Compound & Space group & Case & Method & Remark & Result \\
\hline
Sn/Hf(0001) (single adatom, B step, triangular microfacet) & - & - & transition-state theory on RPBE with PBEsol's prefactor & the same calculation in r2SCAN+rVV10 missed its lab check on barriers & rate constant k(25 °C) per path for terrace hops 2.2e+08 s⁻¹; rate constant k(100 °C) per path for terrace hops 1.4e+09 s⁻¹; rate constant k(250 °C) per path for terrace hops 1.1e+10 s⁻¹; rate constant k(400 °C) per path for terrace hops 3.4e+10 s⁻¹ \\
clean wurtzite ZnO(10-10) slab & - & ordered monolayer of the amine C10H6F17N (R-NH2 → RNH2*, R = 1H,1H,2H,2H-perfluorodecyl), areal density 2.39 nm⁻², 2-molecule supercell & optB88-vdW on rev-vdW-DF2 geometries & not checked against measurements & SAM formation energy per molecule vs the unfunctionalized surface and gas-phase precursor (negative if exothermic) -2.70 eV \\
pristine (-111) facet of m-ZrO2 & - & Cl atom (bonded to Si, and to Zr of the surface; one of 2 alike) of intact adsorbed SiCl4, coverage = 0.75/nm2 & r²SCAN on r²SCAN+rVV10 geometries & at best metastable, as a reacted form is lower & Bader charge on Cl in the ground state -0.74 e; Bader charge on Cl in the core-hole state, including the charge of the hole -0.02 e; adsorbate's uptake of Bader electrons in response to core ionisation (overstates the charge transfer) 0.17; spread of the Cl 2p3/2 initial-state shifts across like atoms (highest minus lowest) 0.14 eV \\
an O vacancy with added F near the interface of amorphous ZrO2 on amorphous SiO2 & - & 0.3 Å into the amorphous ZrO2 from interface 1 & r²SCAN & one site in one model; a lower structure may be missing; not checked against measurements & ΔE_pass relative to F2 molecules, EF at mid-gap of a-ZrO2 (negative = exothermic) -4.96 eV; passivation reaction energy at the midgap Fermi level of amorphous ZrO2, HF consumed and 1/2 H2 formed (negative if exothermic) -2.14 eV \\
H–Ge(100)(2×1) with one Ge–H bond per dimer atom & - & surface Ge atom (bonded to H and 2 Ge, and to Ga of the adsorbate; 0.2 Å above the adsorbate-free surface's top heavy atom) beside reacted GaMe3 (split into C2H6Ga (on Ge) and CH3 (on Ge)), coverage = 0.78/nm2 & r²SCAN on r²SCAN+rVV10 geometries & other products may be lower & Bader charge on Ge in the ground state 0.14 e; Bader charge on Ge in the core-hole state, including the charge of the hole -0.09 e \\
rutile SnO2 & P4_2/mnm, #136 & point defect Hg_Sn, most stable geometry for each charge state & r²SCAN & the supercell may bias an open shell's anisotropy; not checked against measurements & dE_f/dε_∥ ((001) biaxial strain, tension positive, charge state +1, EF = E_VBM) 44 meV/%; strain sensitivity of the charged-state formation energy at the VBM, q = +1, uniaxial tensile stress along [100], signed per unit tensile strain 9 meV/% \\
reaction SiH3Cl* → SiH3* + Cl* on Si-terminated TaSi2(10-12) precovered with 9.2 Cl per nm² & - & slab area 1.53 × 10⁻¹⁴ cm² per cell & harmonic transition-state theory on RPBE//rev-vdW-DF2 & the surface itself rearranges; the layer rearranges into a higher form than its reference, and a lower one may exist; an adsorbed state may be short-lived; the layer has a lower arrangement that the search missed; the barrier may be too high, as the path starts above the reactants' lowest state; counts from the reactant's rearranged layer; the top may be too high, as its layer is in a higher form than the reactant's; may include a further rebuilding of the surface; the layer is metastable & log10 of the reverse rate constant in s⁻¹ at 300 °C, per site at unit coverages 2.4 \\
an adlayer of acac on Rh(100) & - & 1.82 nm² cell, acac: acetylacetonate & RPBE//rev-vdW-DF2 & not checked against measurements & Ē_f per adsorbate (θ = 0.6 nm⁻², zero of energy: CH4(g), H2O(g), H2(g)) 6.21 eV; Ē_f per adsorbate (θ = 1.1 nm⁻², zero of energy: CH4(g), H2O(g), H2(g)) 6.18 eV; Ē_f per adsorbate (θ = 1.7 nm⁻², zero of energy: CH4(g), H2O(g), H2(g)) 6.22 eV; Ē_f per adsorbate (θ = 2.2 nm⁻², zero of energy: CH4(g), H2O(g), H2(g)) 6.45 eV; Ē_f per adsorbate (θ = 2.8 nm⁻², zero of energy: CH4(g), H2O(g), H2(g)) 6.83 eV; Ē_f per adsorbate (θ = 3.3 nm⁻², zero of energy: CH4(g), H2O(g), H2(g)) 7.00 eV \\
cubic In2O3 & - & Mo_In–C_O center, most stable geometry for each charge state & r²SCAN & its two charges lie on unlike sites or axes; not checked against measurements & (3+/+) level relative to the valence band maximum 1.01 eV; pressure coefficient of ε(+3/+1) − EV -20 meV/GPa; pressure coefficient of the depth of the (+3/+1) charge transition level below the conduction band edge 53 meV/GPa \\
diamond cubic Si & Fd-3m, #227 & Fe_i–Au_Si center, most stable geometry for each charge state & HSE & the spin is unsure & ΔEf (q = -1, EF = E_VBM) at a hydrostatic volume change ΔV/V0 = -1.5% 86 meV; ΔEf (q = -1, EF = E_VBM) at a hydrostatic volume change ΔV/V0 = +1.5% -86 meV; formation energy shift for q = -1 at EF = EV under -2% in-plane biaxial strain on (001), energetically preferred orientation -7 meV; formation energy shift for q = -1 at EF = EV under +2% in-plane biaxial strain on (001), energetically preferred orientation -398 meV; formation enthalpy change of the defect in charge state -1 with uniaxial loading along [110] to -1% strain, preferred orientation, Fermi energy at the valence-band edge -78 meV; formation enthalpy change of the defect in charge state -1 with uniaxial loading along [110] to +1% strain, preferred orientation, Fermi energy at the valence-band edge -90 meV \\
elementary step MoO2Br2(ads) + Si(ads) → MoO2Br(ads) + SiBr(ads) on Si-terminated Mo3Si(110) at a precoverage of 17.7 Si nm⁻² & - & slab area 1.35 × 10⁻¹⁴ cm² per cell & harmonic transition-state theory on rev-vdW-DF2 & this method missed its lab check on clean surfaces' barriers; the surface itself rearranges; the layer rearranges into a higher form than its reference, and a lower one may exist; the search may have missed a lower arrangement of the layer; a lower path, on which other bonds change too, may exist & log10 of the reverse rate constant in s⁻¹ at 300 °C, per site at unit coverages 4.7 \\
amorphous InGaZnO4 with 6.9 OH per nm² & - & surface O atom (bonded to Zn and Ga, and to Sn of the adsorbate; 0.5 Å below the adsorbate-free surface's top heavy atom) beside the adsorbed product of the step O-Sn(iPr)(NMe2)2* + H2O → O-Sn(iPr)(NMe2)(OH)* + HNMe2 (earlier: Sn(iPr)(NMe2)3 binds at O-H and loses NMe2 as HNMe2), coverage 0.86 per nm² & r²SCAN ΔSCF on r²SCAN+rVV10 geometries & its lab check passed, but had no case like this; one small patch, and a learned potential made the glass; the surface is metastable, as it has a lower form; the product may have lower forms & O 1s core ionization energy (relative to the vacuum level of the surface with no adsorbate, calibrated using one experimental peak) 534.74 eV; ΔEB(O 1s) relative to the substrate line 0.19 eV; initial-state part of BE(O 1s) − BE(substrate O 1s) -0.10 eV; final-state relaxation term in BE(O 1s) − BE(substrate O 1s) 0.29 eV \\
amorphous mixed oxide of indium, gallium and zinc in the atomic proportions 4:1:1 & - & O atom (bonded to 3 In and 1 Zn; 2.67 Å from the defect) at an O vacancy (charge +2; the missing O was bonded to 4 In; nearest metals In at 2.2 Å, In at 2.5 Å, In at 2.5 Å, In at 2.6 Å and In at 3.1 Å) & HSE06 on r²SCAN geometries & such values missed their lab check; a learned potential made the glass & ¹⁷O quadrupolar coupling constant C_Q -2.36 MHz \\
ZrN & Fm-3m, #225 & point defect Br_i, ground-state configuration, Br substitutes on the N sublattice and kicks the N atom out, 4 N + 6 Zr nearest neighbours, N atoms displaced from ideal positions & r²SCAN & - & smallest ħω of the three localized Br modes in a rigid host lattice 32 meV; ħω_2 of Br in the frozen host (ω1 ≤ ω2 ≤ ω3) 32 meV; highest vibrational mode energy ħω of Br (host atoms fixed) 34 meV \\
alpha-quartz SiO2 & P3_221, #154 & O_i–Hf_Si center, charge +2, spin 1, about C1 symmetry, nucleus: Hf with 6 O at 1.89 to 2.62 Å, part of the defect, 3.44 Å from the atom with the most spin & r²SCAN on HSE06 geometries & - & ∫(ρ↑ − ρ↓) dV over the atom's Voronoi cell -0.001 electrons \\
bond-breaking step that turns adsorbed SiH2N(CH3)2 into adsorbed SiHN(CH3)2 plus hydrogen adatom on Co/Si-terminated CoSi2(110) & - & - & optB88-vdW//rev-vdW-DF2 & not checked against measurements & ΔE_rxn (species adsorbed separately) 0.09 eV \\
2H-AlN & - & V_Al–Zr_Al center, charge -1, spin 1/2, about C1 symmetry, nucleus: Al with 4 N at 1.87 to 1.89 Å, 1.87 Å from the atom with the most spin & r²SCAN on HSE06 geometries & - & ∫(ρ↑ − ρ↓) dV over the atom's Voronoi cell -0.001 electrons \\
WC & P-6m2, #187 & WC prototype, fully relaxed shear in the (10-10)[0001] slip system & r²SCAN & - & E_strain at shear strain γ = 1.4% 2.0 meV/atom; E_strain at shear strain γ = 3.5% 12.6 meV/atom; E_strain at shear strain γ = 7% 49.4 meV/atom; E_strain at shear strain γ = 10.5% 107.6 meV/atom; E_strain at shear strain γ = 12.2% 142.9 meV/atom; E_strain at shear strain γ = 14% 180.6 meV/atom \\
α-GaN & - & S_N–F_N center, most stable geometry for each charge state & r²SCAN & the pair may not be bound; not checked against measurements & trace of the relaxation volume tensor for q = +3, EF at the VBM 21.1 Å³; defect relaxation volume in charge state +3 at EF = E_CBM 38.3 Å³; dE_f/dε_∥ ((001) biaxial strain, tension positive, charge state +3, EF = E_VBM) -504 meV/%; dE_f/dε for uniaxial stress ∥ [100] (ε > 0 in tension, q = +3, EF = E_VBM, min. over orientations) -172 meV/%; max. dE_f/dε over orientations (uniaxial stress ∥ [100], tensile ε > 0, q = +3, EF = E_VBM) -169 meV/% \\
(001)-oriented monoclinic HfO2 after surface hydroxylation (7.6 × 10¹⁴ OH/cm² in bridging sites) & - & surface Hf atom (bonded to 6 O, and to F of the adsorbate; 1.5 Å below the adsorbate-free surface's top heavy atom) beside reacted MoF6 (split into F5MoO (with O from the slab, on Hf) and F (on Hf)), coverage = 0.95/nm2 & r²SCAN on r²SCAN+rVV10 geometries & other products may be lower & Bader charge on Hf in the ground state 2.68 e; Bader charge on Hf in the core-hole state, including the charge of the hole 2.84 e \\
CaF2 & Fm-3m & (100) surface, fluorite-type structure, 16.3 Å slab, with a stepped cut in a cell of 3.84 × 7.69 Å, for the outermost F atom & r²SCAN & may depend on the slab's thickness & QTAIM atomic charge -0.84 e; d_min(F-Ca) 2.214 angstrom \\
Ru2Al3 & I4/mmm, #139 & point defect Ge_Al, energetically preferred site among the inequivalent ones & RPBE on r²SCAN geometries & not checked against measurements & dissolution energy of Ge with elemental bulk Ge and Al as reference states 0.56 eV \\
4H-SiC & - & O_C–Al_Si center, most stable geometry for each charge state & HSE & not checked against measurements & relaxation volume ΔV_rel of the 0 charge state 4.3 Å³; strain derivative of the formation energy in charge state 0 under tensile biaxial strain in the (001) plane -144 meV/%; lowest slope of formation energy vs. tensile strain among defect orientations, uniaxial stress along [100], charge 0 -110 meV/%; strain sensitivity of the defect formation energy under [100] uniaxial tensile stress, signed maximum over orientations (q = 0) 0 meV/% \\
otherwise clean InP(111)A-2×2 & - & reaction AsH2C(CH3)3(g) + CH3* → AsHC(CH3)3* + CH4(g) (exchange with a surface group; the molecule's H atom bonds to the surface group's C atom, and the rest of the molecule stays on the surface) at a surface In atom, a neighbouring P bears H, 1.80 nm² cell & transition-state theory on ωB97M-V//r²SCAN+rVV10 & not checked against measurements & log10 of the surface reaction rate constant in s⁻¹, starting from the adsorbed state, at 400 °C 4.0; log10 of the surface reaction rate constant in s⁻¹, starting from the adsorbed state, at 550 °C 5.5; log10 of the surface reaction rate constant in s⁻¹, starting from the adsorbed state, at 700 °C 6.5 \\